Crystal	System	Functional	Remark	Adsorption energy for molecular (undissociated) adsorption, negative if favorable [eV]
amorphous SiO2 after drying, with exposed, strained Si and a free OH coverage of 1.4 per nm²	tricarbonyl(trimethylenemethane)ruthenium adsorbed, in-plane cell area 1.45 nm²	rev-vdW-DF2//r2SCAN+rVV10	not checked against measurements; one patch of a glass that a learned potential made; the slab has a lower form	-0.55